| crystal | symmetry | system | functional | remark | result | lab value |
|---|---|---|---|---|---|---|
| Cs3La3TeS5 | Cm | - | r2SCAN meta-GGA | - | m_h* (harmonic average over directions) 0.931 m_e; mixing energy relative to CsLaS2 and CsLaTe2 in the R-3m structure 16.51 meV/atom | - |
| In2AlGa3P4As2 | C2 | - | DFT-LDA | - | m_h* (harmonic average over directions) 0.132 m_e | - |
| CsIBr | Cm | - | DFT (PBEsol) | doubtful | m_h* (harmonic average over directions) 0.555 m_e | - |
| Na2ZnSnSSe3 | Cm | - | r2SCAN meta-GGA | doubtful | m_h* (harmonic average over directions) 0.925 m_e | - |
| BaPdO3 | P6_3mc | - | HSE06 hybrid DFT | doubtful | m_h* (harmonic average over directions) 3.381 m_e | - |
| SiBiTe3 | R-3 | - | r2SCAN+D3(BJ) | - | m_h* (harmonic average over directions) 0.609 m_e | - |
| SnTeS4 | C2/m | sheet, 3 layers | r2SCAN+D3(BJ) | - | m_h* (harmonic average over directions) 0.522 m_e | - |
| AlGaGeO5 | Cmc2_1 | - | r2SCAN meta-GGA | doubtful | m_h* (harmonic average over directions) 1.863 m_e | - |
| Ta2VO6 | P-31m | - | r2SCAN meta-GGA | doubtful | m_h* (harmonic average over directions) 3.087 m_e | - |
| Al5P4Sb | I-4 | - | rev-vdW-DF2 | - | m_h* (harmonic average over directions) 0.334 m_e | - |
| Li6Be3SiGe2 | Imm2 | - | r2SCAN meta-GGA | - | m_h* (harmonic average over directions) 0.117 m_e; VRH shear modulus G 59.93 GPa; Young's modulus (Voigt–Reuss–Hill average) 136.4 GPa; highest zone-center phonon frequency of the computed cell 504.8 cm-1; mixing energy relative to Li2BeSi and Li2BeGe in the F-43m structure -0.067 meV/atom; ν_H 0.138 | - |
| Mo2SeTe3 | Cm | - | rVV10 | - | m_h* (harmonic average over directions) 1.411 m_e; VRH shear modulus G 26.68 GPa; Young's modulus (Voigt–Reuss–Hill average) 65.82 GPa; ν_H 0.233 | - |
| As4TeS5 | Cm | - | vdW-DF-C09 | - | m_h* (harmonic average over directions) 0.468 m_e | - |
| HfS2 | R-3m | sheet, 2 layers | DFT-LDA | - | m_h* (harmonic average over directions) 0.229 m_e | - |
| zinc selenide (ZnSe) | R-3m | - | r2SCAN+D3(BJ) | - | m_h* (harmonic average over directions) 0.421 m_e | ZnSe (phase not stated): hole mass 0.6 m_e (300 K, zincblende and wurtzite not distinguished) |
| Hf4PtS10 | C2/m | - | rVV10 | - | m_h* (harmonic average over directions) 0.931 m_e; VRH shear modulus G 21.89 GPa; Young's modulus (Voigt–Reuss–Hill average) 55.22 GPa; ν_H 0.261 | - |